First-principles data

saddle-point configuration for an inward P hop at the Si-terminated IrSi(011) surface, lattice parameters b < a < c, 1.3 P atoms per nm², connecting the favoured on-surface site and the favoured site in the top 2.15 Å by rev-vdW-DF2 (remark: the saddle leads to a state with a displaced host atom) -> lower transverse-mode frequency of phosphorus in the rigid-lattice approximation 305 1/cm, larger of the two phosphorus normal-mode frequencies transverse to the reaction path with the host immobilized 498 1/cm